crystal	case	theory	remark	energy of the transition state relative to the gas-phase reactant [eV]
RuO3* → RuO2* + O* on Ru(0001) precovered with 5.9 N/nm²	slab area 1.02 × 10⁻¹⁴ cm² per cell	r2SCAN+rVV10//rev-vdW-DF2	the same calculation in rev-vdW-DF2 missed its lab check on clean surfaces' barriers; any barrier to entering the layer is left out	-3.85
the reaction SiHCl3* → SiHCl2* + Cl* on Si-terminated CoSi2(111)	-	RPBE//rev-vdW-DF2	-	1.54